Simulation summary

Q: What does PBEsol give for orthorhombic Ag3Cu5Fr6Rb2 (space group Fmmm)?
A: The computed bandgap energy is 0.0 eV.

Q: What does HSE06 give for the (100) surface of tetragonal AgAu3 (space group I4/mmm) (8.1 Å thick) (remark: doubtful)?
A: The near-Fermi-level density of states (DOS, window half-width ≈ 0.2 eV) is 0.274 states/eV per atom.

Q: What does PBEsol give for tetragonal LaMoN2 (space group P4/mmm) (remark: doubtful: it relaxed to a cell whose proportions differ from the given one's by over 8%)?
A: The computed bandgap energy is 0.0 eV.

Task: estimate the r2SCAN result for Zn substituting for Ga in PdGaAl (space group I4mm) (1 in 9).
Answer: ΔE_sub -0.3 eV

Q: What does PBEsol give for a tantalum dopant on a zirconium site in tetragonal PtSiZr4 (space group P4/mcc) (doped with 12.5% tantalum)?
A: The near-Fermi-level density of states (DOS, window half-width ≈ 0.4 eV) is 0.897 states/eV per atom.

Q: What does PBEsol give for monoclinic Pt3S4Te2 (space group C2/m)?
A: The near-Fermi-level density of states (DOS, window half-width ≈ 0.2 eV) is 0.251 states/eV per atom, the Hill shear modulus is 31.47 GPa, the Young's modulus E in the Hill approximation is 78.34 GPa, the Hill-averaged Poisson ratio is 0.245, the v_L (polycrystal) is 3.263 km s⁻¹ and the v_t (polycrystal) is 1.897 km s⁻¹.

Q: What does r2SCAN give for the (010) surface of monoclinic AlAsGaSb (space group Cm) (10.6 Å thick)?
A: The average nearest-neighbour interatomic distance is 2.597 Å, the separation of the film's two opposite outermost atomic planes is 8.797 Å and the smallest interatomic separation is 2.531 Å.

Task: estimate the optB88-vdW result for orthorhombic AuTa2 (space group Fmmm).
Answer: near-Fermi-level density of states (DOS, window half-width ≈ 0.4 eV) 0.650 states/eV per atom

Task: estimate the r²SCAN+SOC result for hexagonal Al3CuGe2In3 (space group P-62m).
Answer: ΔE_f 0.1 eV per atom

Q: What does DD-r²SCANH give for Ca2LuSbO6 (space group R-3)?
A: The computed widest DOS gap near the Fermi level E_F is 6.934 eV and the computed E_LUMO − E_HOMO is 6.934 eV.

Task: estimate the MACE-MPA-0 (machine-learned potential) result for the (110) surface of tetragonal PdRh2Ru (space group P4/mmm) (3.8 Å thick).
Answer: surface formation energy 2.2 J m⁻²

Task: estimate the MACE-MPA-0 (machine-learned potential) result for Cu substituting for Ni in W2RuNi (space group P4/mmm) (1 in 8).
Answer: ΔE_sub 0.9 eV

Q: What does r2SCAN give for a neutral manganese vacancy (site 1 of 2) in tetragonal Mn3NPt (space group P-4m2) (40-atom simulation cell, with respect to the elemental phases)?
A: The formation energy is 1.6 eV.

Task: estimate the r²SCAN+D3(BJ)-ATM result for the (100) surface of triclinic AgBaF5 (space group P-1) (8.3 Å thick).
Answer: computed min. direct gap 1.366 eV

Task: estimate the PBEsol result for a sulfur dopant on an oxygen site (site 3 of 4) in triclinic CuK6O8Si2 (space group P-1) (doped with 6.25% sulfur).
Answer: net spin magnetic moment per cell 2 μ_B and largest on-site spin moment 0.538 μ_B

Task: estimate the PET-OMat-S (machine-learned potential) result for trigonal BeHSbSr (space group P3m1) (remark: without LO-TO splitting).
Answer: highest optical phonon frequency at Γ 1478 cm-1